1. Ba₂Ag₂TeSeF₂ (P4mm, no. 99): DFT-r2SCAN Pugh ratio (K/G) 2.30, longitudinal sound velocity vL 3.48 km s⁻¹, transverse sound velocity 1.83 km s⁻¹, Debye velocity 2.04 km s⁻¹, Debye temperature TD 212 K, minimum lattice thermal conductivity κ_min 0.48 W m⁻¹ K⁻¹